Computed values

Pb3NSb (space group Pm-3m) / MACE-MPA-0 (machine-learned potential) (remark: without LO-TO splitting) / maximum zone-center phonon frequency (no LO-TO splitting): 66 1/cm
RhCuAl2 (space group P4/mmm), +1% biaxial strain in the (001) plane / PET-OMAD-S (machine-learned potential) (remark: without LO-TO splitting) / maximum zone-center phonon frequency (no LO-TO splitting): 366 1/cm